First-principles data

| Compound | Space group | Case | Method | Remark | Result | experiment |
|---|---|---|---|---|---|---|
| C2MnNb(10-10) slab | P63/mmc | 12.2 Å slab | PBEsol | doubtful | DOS within ~0.2 eV of EF 0.548 states/eV per atom | - |
| Ni2S2Tl(101) slab | I4/mmm | 10.7 Å slab | PBEsol | - | DOS within ~0.2 eV of EF 0.902 states/eV per atom | - |
| CoGeNiSi(110) slab | Pmm2 | 4.4 Å slab | r2SCAN | - | DOS within ~0.2 eV of EF 0.893 states/eV per atom | - |
| ordered Hf0.5Zr0.5SeTe | Pm | - | LDA | - | DOS within ~0.2 eV of EF 0.221 states/eV per atom | - |
| GeNiPdSi(100) slab | Pmn21 | 6.8 Å slab | r2SCAN | - | DOS within ~0.2 eV of EF 0.411 states/eV per atom | - |
| rutile VO2 | P42/mnm | - | r²SCAN+rVV10 | - | DOS within ~0.2 eV of EF 0.431 states/eV per atom; spin polarisation of the electronic states near the Fermi level 100 %; maximum atom-resolved spin moment 0.877 μ_B | - |
| fcc Cu(110) slab | - | 5.0 Å slab | PBEsol | doubtful | DOS within ~0.2 eV of EF 0.360 states/eV per atom | - |
| hexagonal close-packed Lu(0001) slab | - | 16.1 Å slab | r²SCAN+SOC | - | DOS within ~0.2 eV of EF 1.949 states/eV per atom | - |
| 3R-S2Ta | R3m | - | PBE+D3(BJ) | - | DOS within ~0.2 eV of EF 0.729 states/eV per atom; mean Fermi velocity ⟨vF⟩ 2.785 10⁵ m/s | - |
| Co2Fe(11-20) slab | P-6m2 | 3.7 Å slab | r2SCAN | - | DOS within ~0.2 eV of EF 0.697 states/eV per atom; spin polarisation of the electronic states near the Fermi level -67.17 %; maximum atom-resolved spin moment 3.082 μ_B | - |
| BaGa4Sn(11-20) slab | P3m1 | 9.5 Å slab | LDA | - | DOS within ~0.2 eV of EF 0.413 states/eV per atom | - |
| β-tin Si | I41/amd | (110) surface, 8.5 Å film | LDA | doubtful: the k-mesh, or the interpolation on it, may be too coarse | DOS within ~0.2 eV of EF 0.480 states/eV per atom | - |
| Ru2Si2Y(100) slab | I4/mmm | 4.1 Å slab | PBEsol | - | DOS within ~0.2 eV of EF 0.994 states/eV per atom | - |
| C14 Al2Hf(10-10) slab | P63/mmc | 13.5 Å slab | PBEsol | - | DOS within ~0.2 eV of EF 0.454 states/eV per atom | - |
| MnP-type NiSi(001) slab | - | 8.3 Å slab | optB88-vdW | - | DOS within ~0.2 eV of EF 0.438 states/eV per atom | - |
| ordered Hf0.5Ti1.5N(010) slab | Amm2 | 3.5 Å slab | PBE | - | DOS within ~0.2 eV of EF 0.796 states/eV per atom | - |
| Pt2Mo-type Ni2V(010) slab | - | 8.8 Å slab | LDA | - | DOS within ~0.2 eV of EF 1.235 states/eV per atom | - |
| CSi5 | P3m1 | - | r2SCAN | - | DOS within ~0.2 eV of EF 0.062 states/eV per atom | - |
| CNVW(11-20) slab | R3m | 7.6 Å slab | PBE | - | DOS within ~0.2 eV of EF 0.616 states/eV per atom | - |
| PbTi3(0001) slab | P63/mmc | 9.5 Å slab | PBEsol | - | DOS within ~0.2 eV of EF 1.539 states/eV per atom | - |
| CGeSiSn | R3m | - | PBE | - | DOS within ~0.2 eV of EF 0.031 states/eV per atom | - |
| NaCl-type CdSe(110) slab | - | 9.9 Å slab | PBEsol | - | DOS within ~0.2 eV of EF 0.214 states/eV per atom | - |
| rhombohedral Sb | R-3m | (10-11) surface, 14.4 Å film | PBEsol | - | DOS within ~0.2 eV of EF 0.173 states/eV per atom | - |
| cubic H2Ti(111) slab | - | 10.2 Å slab | PBEsol | - | DOS within ~0.2 eV of EF 0.755 states/eV per atom | - |
| ordered NiGe0.5Si0.5(110) slab | Pmm2 | 6.9 Å slab | PBE | - | DOS within ~0.2 eV of EF 0.373 states/eV per atom | - |
| CHf2N | R-3m | - | PBEsol | - | DOS within ~0.2 eV of EF 0.221 states/eV per atom; mean Fermi velocity ⟨vF⟩ 9.106 10⁵ m/s | - |
| TiNbN2 | I41/amd | - | LDA | - | DOS within ~0.2 eV of EF 0.469 states/eV per atom | - |
| Ge2Ti | - | (010) thin film, ~11 Å thick, outermost Ge replaced by Si | LDA | - | DOS within ~0.2 eV of EF 0.536 states/eV per atom | - |
| CdI2-type Br2Fe | P-3m1 | - | PBE | - | DOS within ~0.2 eV of EF 0.878 states/eV per atom; mean Fermi velocity ⟨vF⟩ 1.373 10⁵ m/s; spin polarisation of the electronic states near the Fermi level -100 %; maximum atom-resolved spin moment 3.494 μ_B | ordered moment 4.4 μB (CdI2 type, for Fe, extrapolated to 0 K) |
| Ge2NiTi(100) slab | Pmn21 | 5.8 Å slab | r2SCAN | - | DOS within ~0.2 eV of EF 0.732 states/eV per atom | - |
| Ge2IrNi(010) slab | P21/m | 3.6 Å slab | PW91 | - | DOS within ~0.2 eV of EF 0.661 states/eV per atom | - |
| Ag2CdSn | P21/m | (010) surface, 7.2 Å film | PBE | doubtful | DOS within ~0.2 eV of EF 0.424 states/eV per atom | - |